Calculated properties

crystal & space group & case & theory & result \\
\hline
rhombohedral GaLaO3 & - & -2% uniaxial strain along [0001] & DFT-r2SCAN & lowest zone-centre optic mode frequency (negative when imaginary) 69.36 1/cm; κl,avg (300 K) 5.303 W/(m·K); κph(300 K) perpendicular to the c axis 4.926 W/(m·K); phonon thermal conductivity along the c-axis at 300 K 6.056 W/(m·K); mean κ_lat of the monoisotopic crystal at T = 300 K 5.312 W/(m·K) \\
Ga3In4Sb2As5 & R3m & - & DFT-r2SCAN & lowest zone-centre optic mode frequency (negative when imaginary) 26.37 1/cm; κl,avg (300 K) 14.21 W/(m·K); κph(300 K) perpendicular to the c axis 15.59 W/(m·K); phonon thermal conductivity along the c-axis at 300 K 11.45 W/(m·K); mean κ_lat of the monoisotopic crystal at T = 300 K 14.30 W/(m·K) \\
YGaAl2 & P4/mmm & - & DFT-HSE06 & lowest zone-centre optic mode frequency (negative when imaginary) 106.6 1/cm \\
Ru3MoSi4 & R3 & - & DFT-PBEsol & lowest zone-centre optic mode frequency (negative when imaginary) 156.2 1/cm \\